{"formula": "Lu2MnO2I4", "sg": "P-4m2, No. 115", "xc": "PBE with spin-orbit coupling, self-consistent", "magnetic anisotropy energy density K (self-consistent GGA-PBE) [MJ/m³]": -0.60, "anisotropy energy per magnetic atom calculated self-consistently with PBE [meV]": -0.899}
{"formula": "chromium chloride (CrCl2)", "sg": "P4/mbm, No. 127", "case": "double counting: following, kelvin: 600", "xc": "PBEsol+DMFT at 600 K", "spectral weight on magnetic ions normalised to the total at the poorer edge of the DMFT energy gap, assigned 0 if there is no gap or a broad band sets it [%]": 66, "average long-lived magnetic moment of the Cr atoms from DMFT [Bohr magnetons]": 4.0}
{"formula": "intermetallic Sc2OsPt", "sg": "Fm-3m, No. 225", "xc": "r²SCAN", "average volume per atom [A^3/atom]": 17}
{"formula": "KLaPt2S6", "sg": "C2/m", "xc": "r²SCAN", "bulk modulus B [GPa]": 25}
{"formula": "1T-Li2MnO2", "xc": "HSE", "computed band gap [eV]": 4.3}
{"formula": "V3CrAl2C2", "sg": "P3m1", "case": "no spin", "xc": "r²SCAN", "average volume per atom [A^3/atom]": 12}
{"formula": "sodium tungsten fluoride (NaWF7)", "sg": "Cm, No. 8", "xc": "r²SCAN", "density ρ [g/cc]": 4.49, "cohesive energy per atom [eV/atom]": 4.63}
{"formula": "rubidium beryllium fluoride (RbBe2F5)", "sg": "P321, No. 150", "xc": "r²SCAN", "density ρ [g/cc]": 2.86, "energy relative to the most stable decomposition products [meV/atom]": -7, "cohesive energy per atom [eV/atom]": 5.00}
{"formula": "calcium lanthanum phosphide (CaLa2P2)", "sg": "I4/mmm, No. 139", "xc": "r²SCAN", "maximum local moment m_max [Bohr magnetons]": 0.02, "saturation magnetic polarisation Js [T]": 0.02, "absolute spin polarisation at the Fermi level [%]": 56, "magnetic energy difference ΔE = E_other − EFM (lowest-energy other order) [meV per magnetic atom]": 4}
{"formula": "USbS", "sg": "P4/nmm, No. 129", "xc": "PBEsol, quasi-harmonic to first order", "mean linear thermal expansivity at 300 K calculated with the PBEsol functional [ppm/°C]": 11.8, "average linear thermal expansion coefficient from 300 to 1000 K calculated with PBEsol [ppm/°C]": 12.9, "average Grüneisen parameter at 300 K (PBEsol)": 1.63, "(∂P/∂T)_V at 300 K from PBEsol [MPa/K]": 3.05}
{"formula": "XA-type Fe2CoSi", "xc": "r²SCAN", "density ρ [g/cc]": 7.65, "energy relative to the most stable decomposition products [meV/atom]": 8, "cohesive energy per atom [eV/atom]": 5.00, "Fermi-level density of states [per eV per atom]": 0.56}
{"formula": "platinum boride (Pt2B)", "sg": "Fm-3m, No. 225", "xc": "r²SCAN", "average volume per atom [A^3/atom]": 13}
{"formula": "KH4BO4", "sg": "I-4, No. 82", "xc": "HSE", "computed band gap [eV]": 7.2}
{"formula": "lithium gadolinium gold phosphide (LiGdAu2P2)", "sg": "P-3m1, No. 164", "xc": "r²SCAN", "average volume per atom [A^3/atom]": 18}
{"formula": "orthorhombic perovskite CaCrO3", "xc": "r²SCAN", "average volume per atom [A^3/atom]": 10}
{"formula": "barium manganese oxide (BaMn2O3)", "sg": "Immm, No. 71", "xc": "r2SCAN+rVV10", "net magnetic moment μ [μ_B/atom]": 0.0}
{"formula": "intermetallic PaRu2In", "sg": "Fm-3m, No. 225", "xc": "r²SCAN", "net magnetic moment μ [μ_B/atom]": 0.0}
{"formula": "antiperovskite Mn4N", "sg": "Pm-3m, No. 221", "xc": "r²SCAN", "density ρ [g/cc]": 6.19, "energy relative to the most stable decomposition products [meV/atom]": -18, "cohesive energy per atom [eV/atom]": 3.85, "Fermi-level density of states [per eV per atom]": 0.44, "observed": "density 6.76 g/cm³ (X-ray)"}
{"formula": "BaCr2OS2", "sg": "P4/mmm", "xc": "r²SCAN", "average volume per atom [A^3/atom]": 18}
{"formula": "Cr5MnAs2", "sg": "P-4m2", "xc": "GGA-PBE", "shear elastic modulus [GPa]": 108, "tensile modulus [GPa]": 276}
{"formula": "Cr5GaGe2", "sg": "I4/mcm", "case": "double counting: fixed, kelvin: 600", "xc": "PBEsol+DMFT at 600 K with a fixed double counting, paramagnetic", "charge gap of the paramagnetic DMFT solution [eV]": 0.0, "largest screened local moment along one axis from paramagnetic DMFT [Bohr magnetons]": 2.6, "largest DMFT instantaneous on-site magnetic moment (z component) [Bohr magnetons]": 3.21}
{"formula": "Hg3AsSe4Cl", "sg": "P6_3mc, No. 186", "xc": "r2SCAN+rVV10", "average volume per atom [A^3/atom]": 27}
{"formula": "Be2B2O5", "sg": "Ccc2, No. 37", "xc": "r²SCAN", "computed band gap [eV]": 7.7}
{"formula": "intermetallic TcMnIr2", "sg": "Pmma, No. 51", "xc": "GGA-PBEsol", "net magnetic moment μ [μ_B/atom]": 0.0}
{"formula": "thallium magnesium chloride (TlMgCl3)", "sg": "Pnma, No. 62", "xc": "r2SCAN with spin-orbit coupling", "r2SCAN+SOC band gap [eV]": 3.01}
{"formula": "Ba(OH)2·2H2O", "sg": "Cm, No. 8", "xc": "HSE", "computed band gap [eV]": 6.4}
{"formula": "D022 MoNi3", "sg": "I4/mmm", "xc": "r²SCAN", "ΔHf [eV/atom]": 0.0}
{"formula": "ordered Rb0.5K0.5C", "sg": "Pnma, No. 62", "xc": "HSE", "computed minimum vertical gap between the valence and conduction bands [eV]": 5.06}
{"formula": "potassium gold selenide (KAuSe2)", "sg": "P4/mbm, No. 127", "xc": "r²SCAN", "bulk modulus B [GPa]": 25}
{"formula": "LaYO2I2", "sg": "P2_1/m, No. 11", "xc": "HSE06+D3", "computed band gap [eV]": 4.5}
{"formula": "intermetallic Eu3Pt2", "sg": "R-3, No. 148", "xc": "r²SCAN", "density ρ [g/cc]": 10.44, "cohesive energy per atom [eV/atom]": 4.53, "Fermi-level density of states [per eV per atom]": 0.69}
{"formula": "LaErSeS2", "sg": "Pnma, No. 62", "xc": "GGA-PBE", "average volume per atom [A^3/atom]": 30}